Computed values

According to r2SCAN, ScCuLa₂S₅ in Cmc2₁ has an a-axis hole effective mass of 0.40 m_0, a hole effective mass along the c axis of 1.2 m_0 and a mh* (∥ b) of 3.3 m_0.

At the r2SCAN+rVV10 level, NpAuNaTe₃ in Cmcm shows an a-axis hole effective mass of 0.55 m_0, a hole effective mass along the c axis of 2.4 m_0 and a mh* (∥ b) of 30 m_0.

At the r2SCAN+rVV10 level, SnBaS₂ in Pnma shows a hole effective mass along the c axis of 0.51 m_0, a mh* (∥ b) of 0.91 m_0 and an a-axis hole effective mass of 2.4 m_0.

According to r2SCAN, B₈O in C2/m has an effective mass of holes at 25° to the ab-plane normal of 0.38 m_0, a hole effective mass at 6° from [101̄] of 0.72 m_0 and a mh* (∥ b) of 0.80 m_0.

At the r2SCAN+rVV10 level, Na2LiSrBr5 in Cmc21 shows a hole effective mass along the c axis of 1.9 m_0, an a-axis hole effective mass of 2.2 m_0 and a mh* (∥ b) of 4.5 m_0.

According to r2SCAN, YAg3P2S8 in C2/c has a hole effective mass mh* at 9° from [001] of 2.8 m_0, a valence-band hole effective mass at an angle of 9° to the reciprocal axis a* of 3.4 m_0 and a mh* (∥ b) of 12 m_0.

According to r2SCAN, NaMg₃H₂As₃O₁₂ in C2/c has a valence-band hole effective mass at an angle of 9° to a of 2.3 m_0, a mh* (∥ b) of 15 m_0 and an effective mass of holes at 9° to the ab-plane normal of 16 m_0.

According to r2SCAN+rVV10, ScLuS₂Br₂ in Pmm2 has an a-axis hole effective mass of 0.49 m_0, a mh* (∥ b) of 0.60 m_0 and a hole effective mass along the c axis of 5.2 m_0.

At the r2SCAN+rVV10 level, C₁₄H₈N₆O₄Pb in P2₁2₁2 shows an a-axis hole effective mass of 2.1 m_0 and a hole effective mass along the c axis of 9.3 m_0.

According to r2SCAN, PdCaF₄ in I4/mcm has a hole effective mass in the ab plane of 19 m_0 and a hole effective mass along the c axis of 7.8 m_0.

According to r2SCAN+rVV10, tantalum(V) fluoride in C2/c has a mh* (∥ b) of 15 m_0, a valence-band hole effective mass at an angle of 12° to a of 19 m_0 and an effective mass of holes at 12° to the ab-plane normal of 36 m_0.

At the r2SCAN+rVV10 level, AuLaBaS₃ in Cmcm shows an a-axis hole effective mass of 0.52 m_0, a hole effective mass along the c axis of 1.5 m_0 and a mh* (∥ b) of 1.7 m_0.